Simulation summary

| Compound | Space group | System | Theory | Remark | Result |
|---|---|---|---|---|---|
| cubic boron arsenide | No. 216 | shear plane (111), shear direction [11-2], isotropic tension held at 2 GPa, remaining stresses relaxed, with the hydrostatically expanded crystal as the stress and strain reference | DFT-r2SCAN | - | change in volume when sheared to 1.4% strain 0.0 %; change in volume when sheared to 3.5% strain 0.0 %; change in volume when sheared to 7% strain 0.0 %; change in volume when sheared to 10.5% strain 0.1 %; change in volume when sheared to 14% strain 0.1 %; change in volume when sheared to 17.5% strain 0.1 % |
| cubic aluminum arsenide | No. 216 | under [111] uniaxial compressive stress | DFT-r2SCAN | - | dilatation ΔV/V0 at an applied compressive strain of 0.8% -0.5 %; dilatation ΔV/V0 at an applied compressive strain of 2% -1.2 %; dilatation ΔV/V0 at an applied compressive strain of 4% -2.4 %; dilatation ΔV/V0 at an applied compressive strain of 6% -3.5 %; dilatation ΔV/V0 at an applied compressive strain of 8% -4.6 %; dilatation ΔV/V0 at an applied compressive strain of 10% -5.7 % |
| tungsten | No. 229 | ordered alloy formed by replacing 1 out of every 16 W atoms with Os, uncharged W₁₅Os ordered cell, symmetry Pm-3m, pulled along [100] under uniaxial stress | DFT-r2SCAN | - | dilatation at 1% applied strain in tension 0.4 %; dilatation at 2.5% applied strain in tension 1.1 %; dilatation at 5% applied strain in tension 2.1 %; dilatation at 7.5% applied strain in tension 3.0 %; dilatation at 10% applied strain in tension 3.7 %; dilatation at 12.5% applied strain in tension 4.2 % |
| cubic cadmium telluride | No. 216 | under [100] uniaxial compressive stress | DFT-r2SCAN | - | dilatation ΔV/V0 at an applied compressive strain of 24% -7.5 %; dilatation ΔV/V0 at an applied compressive strain of 26% -8.5 %; dilatation ΔV/V0 at an applied compressive strain of 28% -9.7 % |
| cubic hafnium mononitride | No. 225 | tensile loading in the [111] direction, uniaxial stress state | DFT-r2SCAN | past the first instability in r2SCAN | dilatation at 20% applied strain in tension 10.9 %; dilatation at 22.5% applied strain in tension 12.8 %; dilatation at 25% applied strain in tension 14.9 %; dilatation at 27.5% applied strain in tension 17.0 %; dilatation at 30% applied strain in tension 19.2 %; dilatation at 32.5% applied strain in tension 21.6 % |
| VN | Fm-3m | in tension along [110], other stresses relaxed | DFT-r2SCAN | in r2SCAN the structure is unstable, or nearly so, even before it's strained | dilatation at 1% applied strain in tension 0.4 %; dilatation at 2.5% applied strain in tension 1.0 %; dilatation at 5% applied strain in tension 1.8 %; dilatation at 7.5% applied strain in tension 2.2 %; dilatation at 10% applied strain in tension 2.7 %; dilatation at 12.5% applied strain in tension 3.4 % |
| cubic cadmium selenide | No. 216 | tensile loading in the [100] direction, uniaxial stress state | DFT-r2SCAN | - | dilatation at 1% applied strain in tension 0.2 %; dilatation at 2.5% applied strain in tension 0.4 %; dilatation at 5% applied strain in tension 0.7 %; dilatation at 7.5% applied strain in tension 1.1 %; dilatation at 10% applied strain in tension 1.4 %; dilatation at 12.5% applied strain in tension 1.8 % |
| indium(III) phosphide | No. 216 | ordered alloy formed by replacing 1 out of every 8 P atoms with Sb, neutral In₈P₇Sb supercell, space group F-43m, uniaxial tension along [111], all other stress components relaxed | DFT-r2SCAN | - | dilatation at 15% applied strain in tension 10.4 %; dilatation at 17.5% applied strain in tension 13.0 %; dilatation at 20% applied strain in tension 16.5 % |